Relaxed structures from a DFT study of an O vacancy near the interface of orthorhombic HfO2(100) on amorphous Al2O3

They can include metastable forms and reference structures, such as a clean host or a free molecule. Learned potentials proposed many of the starting structures, and made any amorphous part.

A periodic cell (Al54Hf50O180, charge -1, net moment 1 μB), relaxed in r2SCAN:
284
Lattice="11.2608 0 0 0.0512 11.2991 0 0 0 24.4026" pbc="T T T"
O 7.099 3.945 0.017
O 6.25 1.535 0.096
O 8.581 6.142 0.149
O 3.621 8.164 0.107
O 7.418 8.812 0.136
O 4.478 10.745 0.1
O 1.377 3.422 0.161
O 4.689 4.479 0.236
O 10.057 10.052 0.357
O 8.998 2.208 0.521
O 11.091 6.467 0.528
O 1.817 10.967 0.54
Hf 6.39 10.997 0.983
Hf 1.903 1.681 1.129
Hf 8.83 4.264 1.136
Hf 4.138 6.383 1.059
Hf 11.063 8.341 1.216
Hf 1.073 5.081 1.422
Hf 9.851 0.631 1.544
Hf 5.537 3.008 1.454
Hf 7.515 7.232 1.493
Hf 3.239 9.703 1.466
O 3.773 1.807 1.802
O 8.159 10.919 1.959
O 10.601 4.046 2.076
O 1.549 8.548 2.063
O 5.915 6.17 2.219
O 9.425 7.921 2.392
O 0.441 1.156 2.49
O 7.311 3.405 2.535
O 2.813 5.633 2.517
O 5.09 10.172 2.463
O 6.045 1.203 2.693
O 3.866 7.967 2.718
O 1.639 3.388 2.758
O 8.34 5.67 2.769
O 10.573 10.227 2.826
O 0.405 6.363 3.127
O 7.097 8.528 3.115
O 2.664 10.879 3.146
O 9.387 1.75 3.23
O 4.89 3.924 3.207
Hf 4.341 0.64 3.73
Hf 8.809 9.632 3.701
Hf 11.12 2.892 3.77
Hf 6.588 5.115 3.843
Hf 2.126 7.409 3.785
Hf 7.543 1.83 4.073
Hf 3.076 4.077 4.105
Hf 9.857 6.344 4.075
Hf 5.323 8.616 4.097
Hf 0.818 10.866 4.106
O 3.166 2.01 4.618
O 0.951 8.823 4.642
O 7.69 11.059 4.612
O 9.959 4.31 4.655
O 5.431 6.571 4.686
O 0.152 1.3 5.13
O 2.41 5.819 5.114
O 9.187 8.086 5.07
O 4.677 10.365 5.108
O 6.911 3.534 5.163
O 5.779 1.297 5.345
O 1.304 3.548 5.372
O 8.063 5.812 5.357
O 3.552 8.093 5.357
O 10.318 10.343 5.387
O 8.787 2.016 5.831
O 4.318 4.279 5.833
O 11.067 6.551 5.82
O 6.587 8.819 5.812
O 2.065 11.051 5.852
Hf 1.939 1.799 6.403
Hf 8.709 4.069 6.401
Hf 4.213 6.347 6.398
Hf 10.97 8.62 6.393
Hf 6.489 10.865 6.381
Hf 9.945 0.612 6.732
Hf 5.477 2.863 6.735
Hf 0.963 5.13 6.719
Hf 7.742 7.397 6.713
Hf 3.248 9.66 6.751
O 6.057 6.232 7.237
O 3.765 1.689 7.28
O 10.535 3.954 7.286
O 1.537 8.505 7.264
O 8.289 10.753 7.286
O 7.245 3.404 7.745
O 2.74 5.644 7.692
O 9.518 7.923 7.744
O 0.465 1.137 7.75
O 5.068 10.152 7.778
O 6.126 1.137 8
O 1.63 3.373 8.005
O 8.425 5.645 7.961
O 3.9 7.912 7.974
O 10.643 10.177 7.983
O 9.358 1.745 8.476
O 4.9 3.982 8.456
O 0.391 6.234 8.459
O 7.171 8.455 8.464
O 2.718 10.714 8.502
Hf 4.376 0.567 9.028
Hf 11.078 2.836 9.023
Hf 6.606 5.139 8.992
Hf 2.118 7.367 8.992
Hf 8.868 9.665 9.048
Hf 3.107 4.013 9.338
Hf 9.85 6.339 9.348
Hf 7.568 1.826 9.423
Hf 5.377 8.546 9.391
Hf 0.849 10.834 9.372
O 5.345 6.499 9.811
O 3.311 2.022 9.934
O 0.936 8.738 9.907
O 7.691 11.079 9.936
O 9.986 4.304 9.968
O 2.423 5.725 10.225
O 6.934 3.578 10.334
O 11.211 1.226 10.41
O 9.253 8.066 10.393
O 8.012 5.845 10.524
O 4.71 10.307 10.498
O 1.284 3.457 10.629
O 3.507 8.036 10.636
O 10.262 10.342 10.597
O 5.745 1.305 10.674
O 6.708 8.832 11.02
O 8.73 2.004 11.198
O 4.325 4.253 11.208
O 11.055 6.553 11.186
O 2.03 10.815 11.24
Hf 1.833 1.539 11.378
Hf 8.562 4.121 11.634
Hf 4.078 6.268 11.606
Hf 11.019 8.692 11.62
Hf 6.509 10.812 11.68
Hf 0.801 5.001 11.871
Hf 7.84 7.374 11.943
Hf 9.99 0.622 12.127
Hf 5.287 2.719 12.146
Hf 3.378 9.513 12.098
O 5.881 6.766 12.339
O 10.395 4.059 12.613
O 3.391 1.92 12.664
O 2.353 5.887 12.712
O 8.377 10.6 12.65
O 1.482 8.477 12.776
O 0.409 1.597 12.924
O 7.036 3.408 12.952
O 8.311 5.668 13.082
O 9.639 8.033 13.092
O 11.028 10.283 13.091
O 6.106 0.93 13.172
O 5.203 9.782 13.195
O 3.801 7.679 13.405
O 7.362 8.191 13.832
O 9.371 1.938 13.887
Al 10.922 2.925 13.912
O 1.352 3.848 13.856
Al 5.604 7.741 13.883
O 2.85 10.393 13.891
Al 2.092 7.127 14.018
Al 8.649 9.464 14.034
Al 2.849 2.818 14.091
O 4.372 3.728 14.088
Al 1.174 9.878 14.155
Al 7.856 2.696 14.322
O 0.309 6.319 14.437
Al 7.65 5.687 14.716
Al 10.131 7.302 14.698
Al 6.362 0.317 14.79
O 5.897 6.021 14.782
Al 4.198 9.908 14.982
Al 4.448 5.09 15.158
O 7.753 10.506 15.223
O 2.75 5.777 15.337
O 1.566 8.383 15.27
O 8.055 4.094 15.409
Al 0.969 4.909 15.367
O 9.989 8.991 15.374
O 6.94 1.798 15.478
O 2.307 2.099 15.511
O 5.231 8.469 15.48
O 10.769 3.814 15.565
O 0.753 10.934 15.604
O 8.884 6.55 15.712
O 5.046 11.279 15.787
Al 1.626 0.902 16.479
O 3.218 9.91 16.509
Al 9.342 3.931 16.641
Al 10.961 9.911 16.551
O 4.422 4.821 16.921
Al 2.2 8.607 16.916
Al 8.163 10.247 16.918
Al 6.072 8.098 16.988
Al 7.281 1.961 17.166
O 1.157 5.203 17.195
O 9.027 2.287 17.291
O 7.814 8.575 17.297
Al 2.914 5.637 17.423
O 6.614 6.411 17.409
O 9.761 10.829 17.418
Al 4.323 10.963 17.469
Al 8.524 6.84 17.61
O 7.238 0.269 17.726
O 0.436 1.376 17.731
O 3.095 7.358 17.734
O 2.779 0.667 17.825
O 0.72 9.148 17.79
O 6.409 3.174 17.941
Al 5.905 4.818 17.886
O 5.327 9.385 17.916
O 8.962 5.043 17.967
Al 10.038 1.148 18.245
O 10.281 7.139 18.221
Al 0.215 5.842 18.557
O 5.021 0.26 19.018
Al 1.621 1.112 19.132
O 3.101 5.348 19.262
Al 11.297 8.321 19.271
Al 6.872 0.099 19.448
O 1.212 6.993 19.456
O 5.813 4.933 19.65
Al 4.995 9.238 19.616
O 1.663 2.868 19.708
O 7.945 6.778 19.706
Al 3.055 7.24 19.713
O 10.16 2.142 19.772
O 10.811 4.757 19.77
O 4.97 7.484 19.841
O 3.206 9.198 19.819
O 8.78 0.204 19.922
Al 9.001 5.131 19.933
O 0.513 11.155 19.932
O 9.775 8.877 20.115
Al 3.043 3.892 20.207
O 4.423 2.831 20.273
O 8.076 3.704 20.312
Al 6.266 6.447 20.318
Al 4.394 1.087 20.424
O 6.791 1.617 20.352
Al 0.087 3.226 20.4
Al 6.237 3.364 20.417
O 6.429 9.989 20.38
O 2.713 0.582 20.492
Al 8.57 1.987 20.62
Al 10.213 10.558 20.632
Al 2.037 10.23 20.72
O 0.811 8.926 20.951
Al 8.871 7.658 21.11
O 9.281 5.973 21.56
O 3.021 7.178 21.786
O 2.53 4.296 21.913
O 4.952 0.358 21.953
O 0.217 2.781 22.108
O 6.336 6.242 22.059
O 7.731 8.626 22.056
O 6.162 3.507 22.246
Al 6.344 10.363 22.152
O 8.699 2.055 22.399
O 0.478 6.326 22.429
Al 0.305 8.084 22.393
O 2.747 10.102 22.406
O 10.27 10.558 22.382
O 5.263 8.914 22.502
Al 2.143 5.897 22.631
Al 3.572 8.558 22.784
Al 1.79 2.999 22.9
O 9.861 7.974 22.898
Al 3.625 0.166 23.11
Al 6.516 7.786 23.076
Al 7.221 2.488 23.332
Al 10.023 6.007 23.282
O 2.723 1.627 23.405
Al 10.149 2.486 23.416
Al 6.015 4.971 23.379
Al 8.84 9.544 23.356
O 9.994 4.24 23.766
O 0.844 8.915 23.816
Al 0.284 10.661 23.79
O 11.13 1.115 24.204
O 5.906 6.699 24.323
O 2.432 5.835 24.358

A periodic cell (Al54Hf50O180, charge +2), relaxed in HSE06:
284
Lattice="11.2608 0 0 0.0512 11.2991 0 0 0 24.4026" pbc="T T T"
O 7.101 3.943 0.033
O 6.301 1.486 0.063
O 1.378 3.352 0.129
O 8.575 6.144 0.114
O 3.617 8.143 0.135
O 7.531 8.874 0.052
O 4.564 10.698 0.119
O 4.734 4.527 0.232
O 10.118 9.944 0.423
O 11.082 6.385 0.481
O 1.852 10.926 0.519
O 9.038 2.203 0.554
Hf 1.932 1.638 1.12
Hf 8.851 4.25 1.132
Hf 4.149 6.382 1.086
Hf 11.113 8.191 1.281
Hf 6.3 11.132 1.26
Hf 5.533 3.052 1.45
Hf 1.098 5.029 1.398
Hf 7.543 7.242 1.503
Hf 3.249 9.697 1.488
Hf 9.882 0.621 1.578
O 3.811 1.804 1.769
O 8.156 10.939 1.929
O 10.615 4.067 2.083
O 1.575 8.601 2.092
O 5.933 6.207 2.233
O 9.414 7.938 2.404
O 0.46 1.167 2.487
O 7.306 3.414 2.539
O 2.796 5.658 2.523
O 5.032 10.22 2.563
O 6.024 1.237 2.742
O 1.655 3.397 2.748
O 8.339 5.688 2.746
O 3.879 7.982 2.733
O 10.528 10.287 2.893
O 0.379 6.485 3.028
O 7.069 8.59 3.061
O 2.649 10.932 3.136
O 9.398 1.774 3.232
O 4.883 3.96 3.173
Hf 8.795 9.636 3.731
Hf 4.298 0.651 3.813
Hf 11.13 2.897 3.771
Hf 6.593 5.125 3.843
Hf 2.133 7.428 3.793
Hf 7.575 1.859 4.116
Hf 3.073 4.103 4.114
Hf 9.858 6.347 4.075
Hf 5.328 8.61 4.137
Hf 0.815 10.873 4.126
O 3.163 2.052 4.634
O 7.698 11.092 4.618
O 9.971 4.328 4.652
O 5.447 6.587 4.704
O 0.967 8.843 4.662
O 0.153 1.311 5.131
O 2.406 5.835 5.111
O 9.191 8.088 5.066
O 4.676 10.371 5.148
O 6.914 3.553 5.171
O 8.072 5.826 5.344
O 5.783 1.311 5.366
O 1.307 3.564 5.372
O 3.558 8.102 5.369
O 10.332 10.341 5.434
O 8.798 2.042 5.836
O 4.326 4.301 5.824
O 11.087 6.563 5.787
O 6.618 8.846 5.798
O 2.1 11.086 5.838
Hf 1.93 1.815 6.414
Hf 8.709 4.093 6.409
Hf 4.21 6.349 6.41
Hf 10.967 8.61 6.399
Hf 6.483 10.882 6.402
Hf 9.941 0.623 6.738
Hf 0.955 5.136 6.727
Hf 7.737 7.397 6.721
Hf 5.467 2.879 6.753
Hf 3.244 9.673 6.759
O 6.055 6.244 7.249
O 3.76 1.721 7.295
O 10.532 3.975 7.292
O 1.526 8.56 7.294
O 8.282 10.79 7.306
O 0.466 1.124 7.731
O 7.242 3.418 7.749
O 2.729 5.656 7.695
O 9.502 7.934 7.743
O 5.048 10.177 7.79
O 6.12 1.156 8.012
O 1.603 3.388 8.026
O 8.42 5.658 7.958
O 3.888 7.928 7.974
O 10.611 10.171 8.012
O 0.386 6.277 8.438
O 7.158 8.485 8.447
O 9.373 1.765 8.48
O 4.888 3.977 8.477
O 2.694 10.765 8.5
Hf 4.372 0.585 9.039
Hf 11.064 2.858 9.037
Hf 6.602 5.142 9
Hf 2.117 7.364 8.992
Hf 8.823 9.682 9.065
Hf 9.848 6.368 9.348
Hf 0.827 10.777 9.303
Hf 7.573 1.844 9.418
Hf 3.09 3.996 9.364
Hf 5.37 8.546 9.395
O 5.343 6.505 9.811
O 3.172 1.959 9.922
O 0.931 8.768 9.911
O 10.022 4.346 9.982
O 7.683 11.121 9.959
O 2.426 5.727 10.223
O 0.18 1.207 10.289
O 6.972 3.585 10.337
O 9.258 8.098 10.396
O 8.025 5.865 10.515
O 4.716 10.31 10.483
O 3.505 8.038 10.623
O 10.267 10.395 10.605
O 5.707 1.341 10.683
O 1.294 3.473 10.697
O 6.731 8.862 10.997
O 8.833 2.03 11.155
O 4.322 4.234 11.202
O 11.059 6.592 11.171
O 2.077 10.895 11.173
Hf 1.853 1.571 11.507
Hf 8.58 4.148 11.633
Hf 4.07 6.267 11.599
Hf 11.004 8.718 11.629
Hf 6.479 10.825 11.679
Hf 0.784 5.038 11.887
Hf 7.836 7.391 11.938
Hf 3.36 9.519 12.077
Hf 9.954 0.616 12.153
Hf 5.304 2.742 12.193
O 5.875 6.794 12.315
O 10.393 4.096 12.635
O 3.391 1.968 12.728
O 2.353 5.891 12.718
O 8.38 10.634 12.665
O 1.479 8.506 12.757
O 0.379 1.628 12.912
O 7.072 3.4 12.939
O 8.298 5.693 13.07
O 9.637 8.063 13.105
O 5.176 9.789 13.14
O 11.037 10.31 13.093
O 6.099 0.94 13.177
O 3.786 7.693 13.374
Al 5.591 7.77 13.84
O 7.355 8.215 13.82
O 9.37 1.955 13.898
Al 10.906 2.962 13.926
O 1.352 3.848 13.894
O 2.836 10.421 13.856
Al 2.088 7.143 14.009
Al 8.639 9.48 14.041
O 4.401 3.781 14.099
Al 2.879 2.882 14.162
Al 1.173 9.891 14.162
Al 7.864 2.726 14.34
O 0.309 6.344 14.421
Al 7.643 5.742 14.703
Al 10.139 7.333 14.711
Al 6.369 0.349 14.8
O 5.895 6.077 14.772
Al 4.181 9.927 14.946
Al 4.458 5.145 15.17
O 7.755 10.537 15.223
O 2.745 5.792 15.345
O 1.55 8.398 15.257
O 8.012 4.143 15.397
Al 0.955 4.943 15.371
O 5.217 8.499 15.418
O 9.976 9.025 15.39
O 6.931 1.833 15.487
O 2.366 2.096 15.545
O 10.739 3.873 15.557
O 0.757 10.952 15.61
O 8.9 6.558 15.72
O 5.037 11.289 15.756
Al 1.683 0.885 16.483
O 3.185 9.929 16.465
Al 9.306 4.032 16.608
Al 10.975 9.927 16.561
O 4.436 4.857 16.926
Al 6.102 8.11 16.888
Al 2.193 8.608 16.907
Al 8.2 10.275 16.903
Al 7.289 2.008 17.171
O 9.038 2.364 17.218
O 1.14 5.202 17.195
O 7.819 8.609 17.271
Al 2.898 5.623 17.421
O 6.612 6.446 17.393
O 9.79 10.88 17.435
Al 4.323 10.965 17.42
Al 8.504 6.872 17.636
O 7.316 0.313 17.735
O 0.509 1.389 17.735
O 2.801 0.635 17.846
O 3.038 7.342 17.752
O 0.706 9.126 17.791
O 5.269 9.353 17.791
Al 5.919 4.848 17.891
O 6.411 3.194 17.98
O 8.878 5.063 17.986
Al 10.097 1.25 18.081
O 10.266 7.098 18.258
Al 0.202 5.795 18.582
O 5.05 0.245 18.956
Al 1.668 1.055 19.167
O 3.06 5.291 19.261
Al 11.294 8.295 19.274
Al 6.862 0.052 19.411
Al 4.874 9.111 19.429
O 1.168 6.941 19.505
O 10.083 1.981 19.734
O 10.773 4.63 19.716
O 5.846 4.948 19.664
O 7.893 6.865 19.702
Al 2.991 7.167 19.723
O 1.641 2.785 19.758
O 4.891 7.413 19.841
O 3.145 9.14 19.787
Al 8.979 5.073 19.904
O 0.55 11.15 20.024
O 9.79 8.882 20.107
O 6.362 9.8 20.121
O 8.605 0.066 20.199
Al 3.013 3.837 20.214
O 4.423 2.811 20.298
O 8.087 3.622 20.322
Al 6.253 6.47 20.327
Al 4.493 1.061 20.398
O 6.698 1.577 20.353
Al 0.022 3.095 20.371
Al 6.234 3.361 20.388
O 2.814 0.517 20.512
Al 8.503 1.88 20.648
Al 2.052 10.194 20.745
Al 10.202 10.55 20.675
O 0.81 8.9 20.975
Al 8.852 7.685 21.061
O 9.266 5.967 21.48
O 2.979 7.111 21.81
Al 6.2 10.034 21.796
O 5.1 0.184 21.936
O 2.5 4.218 21.92
O 0.168 2.675 22.093
O 6.488 6.342 22.076
O 7.739 8.98 22.074
O 6.179 3.578 22.236
O 8.634 1.952 22.439
O 0.46 6.237 22.418
Al 0.333 7.99 22.371
O 2.8 10.041 22.418
O 5.25 8.785 22.51
O 10.24 10.494 22.453
Al 2.125 5.804 22.645
O 9.829 7.888 22.785
Al 3.536 8.469 22.809
Al 1.768 2.889 22.861
Al 3.705 0.094 23.108
Al 6.605 7.826 23.144
Al 10.005 5.926 23.216
Al 7.194 2.538 23.318
O 2.774 1.556 23.374
Al 10.125 2.417 23.425
Al 6.079 5.032 23.391
Al 9.067 9.383 23.417
O 9.941 4.186 23.718
O 0.822 8.815 23.819
Al 0.323 10.582 23.844
O 11.121 1.038 24.218
O 5.946 6.744 24.349
O 2.446 5.796 24.366

A periodic cell (Al54Hf50O180, charge +1, net moment 1 μB), relaxed in HSE06:
284
Lattice="11.2608 0 0 0.0512 11.2991 0 0 0 24.4026" pbc="T T T"
O 7.1 3.944 0.019
O 6.257 1.53 0.08
O 1.366 3.381 0.144
O 8.587 6.129 0.135
O 3.622 8.153 0.122
O 7.509 8.821 0.072
O 4.506 10.729 0.109
O 4.718 4.511 0.234
O 10.091 9.978 0.395
O 9.022 2.201 0.543
O 11.096 6.415 0.501
O 1.827 10.943 0.528
Hf 1.916 1.655 1.118
Hf 8.843 4.248 1.128
Hf 4.149 6.384 1.071
Hf 6.325 11.089 1.137
Hf 11.094 8.248 1.246
Hf 5.533 3.038 1.447
Hf 1.09 5.049 1.408
Hf 7.535 7.233 1.484
Hf 3.237 9.699 1.471
Hf 9.866 0.616 1.556
O 3.789 1.81 1.792
O 8.153 10.923 1.94
O 10.607 4.066 2.087
O 1.561 8.582 2.084
O 5.924 6.196 2.226
O 9.42 7.926 2.397
O 0.446 1.162 2.482
O 7.301 3.411 2.537
O 2.805 5.649 2.522
O 5.056 10.204 2.508
O 6.037 1.212 2.704
O 3.87 7.98 2.728
O 1.645 3.395 2.755
O 8.336 5.678 2.755
O 10.541 10.263 2.869
O 0.391 6.436 3.07
O 7.079 8.561 3.078
O 2.655 10.912 3.137
O 9.39 1.763 3.226
O 4.886 3.945 3.192
Hf 8.792 9.629 3.706
Hf 4.315 0.647 3.763
Hf 11.121 2.891 3.762
Hf 6.589 5.119 3.836
Hf 2.128 7.416 3.785
Hf 7.56 1.845 4.09
Hf 3.074 4.089 4.108
Hf 9.856 6.341 4.065
Hf 5.326 8.608 4.112
Hf 0.815 10.865 4.112
O 3.169 2.034 4.629
O 7.7 11.078 4.619
O 9.969 4.32 4.657
O 5.443 6.582 4.7
O 0.966 8.833 4.659
O 0.156 1.302 5.122
O 2.41 5.826 5.113
O 9.191 8.085 5.063
O 4.681 10.366 5.122
O 6.917 3.543 5.166
O 8.069 5.819 5.348
O 5.783 1.305 5.351
O 1.308 3.553 5.375
O 3.557 8.096 5.367
O 10.335 10.337 5.422
O 8.796 2.032 5.829
O 4.324 4.293 5.831
O 11.081 6.557 5.798
O 6.607 8.836 5.801
O 2.093 11.072 5.838
Hf 1.936 1.802 6.4
Hf 8.709 4.082 6.398
Hf 4.211 6.343 6.401
Hf 10.967 8.603 6.387
Hf 6.485 10.871 6.383
Hf 9.94 0.617 6.724
Hf 5.471 2.869 6.741
Hf 0.957 5.13 6.719
Hf 7.737 7.393 6.711
Hf 3.246 9.665 6.744
O 6.054 6.238 7.249
O 3.763 1.711 7.293
O 10.533 3.968 7.292
O 1.527 8.553 7.293
O 8.282 10.781 7.303
O 0.465 1.119 7.723
O 7.242 3.411 7.746
O 2.731 5.651 7.695
O 9.501 7.929 7.742
O 5.047 10.172 7.781
O 6.123 1.148 8.007
O 1.607 3.381 8.025
O 8.421 5.651 7.959
O 3.889 7.923 7.975
O 10.613 10.165 8.007
O 0.389 6.267 8.442
O 7.159 8.479 8.449
O 9.375 1.757 8.477
O 4.892 3.969 8.477
O 2.696 10.759 8.498
Hf 4.375 0.577 9.03
Hf 11.067 2.852 9.028
Hf 6.605 5.135 8.994
Hf 2.119 7.358 8.988
Hf 8.825 9.675 9.057
Hf 9.849 6.362 9.342
Hf 0.829 10.769 9.294
Hf 7.575 1.837 9.411
Hf 3.092 3.992 9.357
Hf 5.372 8.54 9.391
O 5.348 6.5 9.814
O 3.18 1.954 9.921
O 0.934 8.763 9.91
O 10.025 4.339 9.981
O 7.687 11.114 9.96
O 2.434 5.722 10.222
O 0.188 1.198 10.282
O 6.979 3.578 10.334
O 9.261 8.092 10.394
O 8.027 5.859 10.515
O 4.722 10.305 10.484
O 3.51 8.034 10.63
O 10.27 10.389 10.602
O 5.712 1.335 10.683
O 1.299 3.468 10.694
O 6.733 8.856 10.999
O 8.839 2.022 11.153
O 4.329 4.228 11.205
O 11.063 6.586 11.172
O 2.086 10.887 11.176
Hf 1.859 1.563 11.499
Hf 8.584 4.141 11.629
Hf 4.077 6.262 11.601
Hf 11.008 8.712 11.627
Hf 6.484 10.818 11.679
Hf 0.789 5.032 11.884
Hf 7.837 7.386 11.939
Hf 3.369 9.512 12.087
Hf 9.959 0.609 12.151
Hf 5.308 2.733 12.191
O 5.877 6.792 12.324
O 10.396 4.091 12.634
O 3.392 1.961 12.727
O 2.356 5.892 12.713
O 8.384 10.631 12.672
O 1.486 8.501 12.759
O 0.386 1.625 12.906
O 7.078 3.386 12.938
O 8.296 5.684 13.069
O 9.638 8.057 13.1
O 11.049 10.306 13.088
O 6.094 0.929 13.18
O 5.185 9.781 13.153
O 3.794 7.688 13.389
O 7.358 8.211 13.819
O 9.379 1.944 13.894
Al 10.914 2.955 13.924
O 1.355 3.85 13.883
Al 5.598 7.761 13.862
O 2.845 10.41 13.869
Al 2.095 7.136 14.014
Al 8.638 9.474 14.05
O 4.401 3.772 14.102
Al 2.877 2.878 14.157
Al 1.179 9.882 14.165
Al 7.873 2.713 14.338
O 0.311 6.339 14.423
Al 7.649 5.727 14.707
Al 10.14 7.328 14.707
Al 6.365 0.336 14.805
O 5.9 6.061 14.773
Al 4.187 9.917 14.969
Al 4.457 5.139 15.172
O 7.75 10.523 15.234
O 2.746 5.789 15.336
O 1.56 8.392 15.259
O 8.036 4.128 15.393
Al 0.96 4.938 15.372
O 9.986 9.02 15.378
O 6.941 1.818 15.483
O 2.346 2.098 15.537
O 5.23 8.492 15.45
O 10.752 3.854 15.559
O 0.761 10.944 15.609
O 8.895 6.563 15.711
O 5.039 11.282 15.775
Al 1.666 0.89 16.483
O 3.204 9.913 16.487
Al 9.319 3.994 16.619
Al 10.967 9.927 16.56
O 4.428 4.853 16.924
Al 6.088 8.11 16.945
Al 2.193 8.605 16.913
Al 8.176 10.268 16.925
Al 7.284 1.988 17.172
O 9.033 2.334 17.234
O 1.148 5.206 17.194
O 7.819 8.597 17.289
Al 2.903 5.63 17.434
O 6.614 6.434 17.398
O 9.774 10.867 17.429
Al 4.322 10.955 17.453
Al 8.513 6.857 17.629
O 7.278 0.298 17.746
O 0.481 1.386 17.726
O 3.062 7.349 17.744
O 2.786 0.637 17.841
O 0.707 9.133 17.786
O 6.41 3.194 17.946
Al 5.912 4.84 17.888
O 5.303 9.369 17.87
O 8.913 5.055 17.971
Al 10.077 1.22 18.135
O 10.274 7.114 18.24
Al 0.207 5.816 18.573
O 5.028 0.25 18.991
Al 1.635 1.074 19.152
O 3.075 5.317 19.265
Al 11.296 8.304 19.274
Al 6.86 0.076 19.45
O 1.19 6.964 19.48
Al 4.937 9.185 19.545
O 10.107 2.05 19.74
O 1.64 2.82 19.732
O 10.782 4.684 19.735
O 5.824 4.939 19.654
O 7.92 6.805 19.701
Al 3.023 7.207 19.718
O 4.93 7.451 19.843
O 3.173 9.165 19.806
Al 8.98 5.101 19.916
O 0.518 11.141 19.98
O 8.668 0.12 20.102
O 9.785 8.867 20.109
Al 3.016 3.858 20.21
O 4.413 2.82 20.279
O 8.077 3.659 20.316
Al 6.255 6.456 20.322
O 6.376 9.912 20.294
Al 4.426 1.072 20.412
O 6.731 1.603 20.357
Al 0.039 3.151 20.379
Al 6.226 3.363 20.404
O 2.746 0.544 20.501
Al 8.525 1.923 20.636
Al 2.037 10.204 20.734
Al 10.193 10.543 20.657
O 0.811 8.903 20.966
Al 8.859 7.664 21.081
O 9.274 5.967 21.519
O 3.005 7.142 21.805
O 4.985 0.292 21.945
O 2.508 4.245 21.918
Al 6.276 10.233 22.018
O 0.176 2.718 22.093
O 6.41 6.287 22.066
O 7.764 8.763 22.052
O 6.157 3.55 22.238
O 8.652 2.003 22.422
O 0.482 6.263 22.422
Al 0.338 8.019 22.385
O 2.766 10.062 22.414
O 10.238 10.493 22.424
O 5.269 8.857 22.517
Al 2.146 5.841 22.64
Al 3.567 8.513 22.796
Al 1.757 2.939 22.877
O 9.873 7.899 22.856
Al 3.643 0.131 23.107
Al 6.579 7.803 23.097
Al 10.023 5.955 23.244
Al 7.188 2.518 23.312
O 2.724 1.588 23.396
Al 10.125 2.442 23.419
Al 6.049 5.007 23.382
Al 8.988 9.406 23.384
O 9.968 4.204 23.741
O 0.838 8.854 23.823
Al 0.299 10.606 23.817
O 11.113 1.06 24.202
O 5.935 6.726 24.333
O 2.448 5.807 24.365
